Calculated properties

r2SCAN gives a (010) slab of ZrSn₂ [Cmcm] a surface energy γ of 0.96 J/m².

r2SCAN predicts that Hf₂Nb₃AlGeSi₂ [Pnma] has a total magnetic moment per atom of 0.00 μB/atom.

r2SCAN gives CaAl2GeO6 [P-1] a V/N of 11.0 Å³/atom.

r2SCAN predicts that the (100) surface of SrSnTe2 [Fd-3m] has a surface energy γ of 0.24 J/m².

HSE06 predicts that HgZn₆O₇ [R3] has a total magnetic moment per atom of 0.00 μB/atom.

r2SCAN predicts that TiTcSi [P6̄2m] has a mass density of 6.78 g/cm3, an energy relative to competing phases of -234 meV per atom, a cohesive energy of the solid of 6.10 eV atom⁻¹ and a DOS at E_F of 0.26 per eV per atom.

r2SCAN+rVV10 gives CaGa15Sb15Te [R3m] a total magnetic moment per atom of 0.00 μB/atom.

r2SCAN gives Hf₅InSb₃ [P6₃/mcm] a shear modulus G of 61 GPa and a Young's modulus (Y) of 156 GPa.

r2SCAN predicts that the neutral point defect V(O) in calcite-type AlBO₃ has a change in net spin moment caused by a single vacancy of 0.00 μB.

r2SCAN predicts that ZrTi5N6 [C2/m] has a V/N of 9.9 Å³/atom.

r2SCAN+rVV10 predicts that Cu₂BeSiTe₄ [Pmn2₁] has a total magnetic moment per atom of 0.00 μB/atom.

r2SCAN gives Nb₃Sb₄Te₃ [Im3̄m] a mass density of 7.87 g/cm3, an energy relative to competing phases of 73 meV per atom, a cohesive energy of the solid of 3.95 eV atom⁻¹ and a DOS at E_F of 0.67 per eV per atom.